Simulation summary

formula & system & functional & remark & result \\
\hline
gas-phase reaction Al2(CH3CH(CH2)CH3)6 → 2 Al(CH3CH(CH2)CH3)3 & - & ωB97M(2)//PBE0-D3(BJ) & not checked against measurements & enthalpy of dissociation at 298 K 67.9 kJ mol⁻¹ \\
one C atom filling a single Ni vacancy 3.3 Å beneath the Ni/Si-terminated (010) facet of NiSi & c > a > b cell setting, C does not stay on the site when relaxed & rev-vdW-DF2 & - & perpendicular height of carbon measured from the outermost atoms of the clean surface -3.29 angstrom; deviation of the carbon atom from the regular lattice position 0.95 angstrom; d$_{min}$(C–Si) 1.90 angstrom; d$_{min}$(C–Ni) 2.00 angstrom; Bader effective charge of C -2.32 e; maximum relaxation distance of any host atom 0.58 angstrom \\